DFT results

K2BaSrI6 [R3], -1.5% biaxial strain in the (0001) plane, other dimensions held / HSE06+BSE / RI at 589 nm (incl. excitons) 2.010
GaPO4 [Cmcm, orthorhombic], on the lattice of GaVO4 / HSE06+BSE / RI at 589 nm (incl. excitons) 1.825; vs experiment: unstrained GaPO4 (quartz type, P3121): refractive index = 1.603 (at 589 nm)